P-doped silica glass (PSG, atomic P/Si = 1/8, Si32P4O74 supercell), reaction P-O + NH3 → P-NH2 + H-O of one molecule with one P-O bond, at one 1.56 Å bond picked as typical, with the attacked P bonded to 4 O, and the leaving O to 1 P and 1 Si at an angle of 143° to the bond by PBE0-D3(BJ) on r2SCAN+rVV10 geometries (remark: not checked against measurements; the glass is a bond-switching model; other bonds change too) → energy of the unreacted molecule adjacent to the bond vs. the isolated molecule and guest-free glass -0.58 eV
HfSiO4 in the amorphous state, reaction Hf-O + H2 → Hf-H + H-O of one molecule with one Hf-O bond, at one 2.1 Å bond picked for a low transition state, with the attacked Hf bonded to 5 O, and the leaving O to 3 Hf at angles of 97° and 108° to the bond by r2SCAN+rVV10 (remark: not checked against measurements; a learned potential made the glass; the search is unsure in glasses with a metal) → energy of the unreacted molecule adjacent to the bond vs. the isolated molecule and guest-free glass -0.06 eV
organosilicate glass (SiCOH) with CH2 as a quarter of its bridges (modelled as Si32C16O48H32), reaction Si-C + H2 → Si-H + H-C of one molecule with one Si-C bond, at one 1.86 Å bond picked for a low transition state, with the attacked Si bonded to 1 O and 3 C, and the leaving C to 2 H and 2 Si at angles of 99°, 107° and 132° to the bond by rev-vdW-DF2 on r2SCAN+rVV10 geometries (remark: not checked against measurements; the glass is a bond-switching model) → energy of the unreacted molecule adjacent to the bond vs. the isolated molecule and guest-free glass 0.03 eV
amorphous SiOCN with 11% H (modelled as Si40O40N18C10H14), reaction Si-N + HF → Si-F + H-N of one molecule with one Si-N bond, at one 1.72 Å bond picked as typical, with the attacked Si bonded to 2 O and 2 N, and the leaving N to 3 Si at angles of 122° and 127° to the bond by PBE0-D3(BJ) on r2SCAN+rVV10 geometries (remark: not checked against measurements; the glass is a bond-switching model) → energy of the unreacted molecule adjacent to the bond vs. the isolated molecule and guest-free glass -0.31 eV
amorphous SiC:H with a hydrogen content of 42 at.% (simulation cell Si40C44H60), reaction Si-CH3 + H2O → Si-OH + CH4 of one molecule with one Si-CH3 bond, at one 1.88 Å bond picked as typical, with the attacked Si bonded to 1 H and 3 C, and the leaving C to 3 H and 1 Si at angles of 109°, 111° and 115° to the bond by r2SCAN+rVV10 (remark: not checked against measurements; the glass is a bond-switching model) → energy of the unreacted molecule adjacent to the bond vs. the isolated molecule and guest-free glass 0.02 eV
hydrogenated amorphous silicon carbon nitride (SiCN:H) with 39 at.% H (model composition Si36N22C28H54), reaction Si-CH3 + H2 → Si-H + CH4 of one molecule with one Si-CH3 bond, at one 1.87 Å bond picked as typical, with the attacked Si bonded to 2 N and 2 C, and the leaving C to 3 H and 1 Si at angles of 107°, 111° and 115° to the bond by r2SCAN+rVV10 (remark: not checked against measurements; the glass is a bond-switching model) → energy of the unreacted molecule adjacent to the bond vs. the isolated molecule and guest-free glass -0.09 eV
GeS2 in the amorphous state, reaction Ge-S + HF → Ge-F + H-S of one molecule with one Ge-S bond, at one 2.35 Å bond picked for a low transition state, with the attacked Ge bonded to 2 S, and the leaving S to 2 Ge at an angle of 83° to the bond by rev-vdW-DF2 on r2SCAN+rVV10 geometries (remark: not checked against measurements; a learned potential made the glass) → energy of the unreacted molecule adjacent to the bond vs. the isolated molecule and guest-free glass -0.21 eV
organosilicate glass (SiCOH) with two methyl groups to three Si (modelled as Si27C18O45H54), reaction Si-CH3 + H2O → Si-OH + CH4 of one molecule with one Si-CH3 bond, at one 1.84 Å bond picked as typical, with the attacked Si bonded to 3 O and 1 C, and the leaving C to 3 H and 1 Si at angles of 110°, 111° and 111° to the bond by r2SCAN on r2SCAN+rVV10 geometries (remark: not checked against measurements; the glass is a bond-switching model) → energy of the unreacted molecule adjacent to the bond vs. the isolated molecule and guest-free glass -0.26 eV